Task: estimate the TASK result for a Te-on-Cd substitution (TeCd) in cadmium indium oxide in I4_1/amd (on 1 of 4 sublattice sites).
Answer: M_tot per cell 0.000 Bohr magnetons and highest spin magnetic moment among all atomic sites 0.002 Bohr magnetons

Q: What does PBEsol give for a Ni-on-Si substitution (NiSi) (site 2 of 2) in alpha-strontium metasilicate (on 1 of 6 sublattice sites)?
A: The M_tot per cell is 4 Bohr magnetons and the highest spin magnetic moment among all atomic sites is 1.909 Bohr magnetons.

Task: estimate the r²SCAN+rVV10 result for a neutral O vacancy (2-fold site) in RbFeS2O8 in P-3 (36-atom cell) (remark: not the ground state).
Answer: M_tot per cell 15 Bohr magnetons and highest spin magnetic moment among all atomic sites 4.076 Bohr magnetons

Task: estimate the r²SCAN result for an As-on-O substitution (AsO) (3-fold site) in YSeO3F in P2_1/m (with 8.33% arsenic).
Answer: M_tot per cell 1 Bohr magnetons and highest spin magnetic moment among all atomic sites 0.428 Bohr magnetons

Q: What does PBEsol give for a Sb-on-Te substitution (SbTe) (site 2 of 2) in Ba4SeTe3 in Pmmm (on 1 of 12 sublattice sites)?
A: The M_tot per cell is 1 Bohr magnetons and the highest spin magnetic moment among all atomic sites is 0.466 Bohr magnetons.

Task: estimate the r²SCAN+D3(BJ) result for a Nb-on-Ti substitution (NbTi) in Hf4TiS10 in P-3m1 (on 1 of 4 sublattice sites) (remark: doubtful).
Answer: M_tot per cell 1 Bohr magnetons and highest spin magnetic moment among all atomic sites 0.419 Bohr magnetons

Q: What does N12 give for a neutral missing Ba atom (VBa) (12-fold site) in Ba2CuTeO6 in C2/m (calculated in a cell of 40 atoms) (remark: doubtful: the moment doesn't fit the electron count, so bands are partly filled on this k-mesh)?
A: The M_tot per cell is 2.2 Bohr magnetons and the highest spin magnetic moment among all atomic sites is 0.668 Bohr magnetons.

Q: What does PBEsol give for a neutral missing Cl atom (VCl) (4-fold site) in CsPb2Cl5 in Immm (calculated in a cell of 32 atoms)?
A: The M_tot per cell is 1 Bohr magnetons and the highest spin magnetic moment among all atomic sites is 0.144 Bohr magnetons.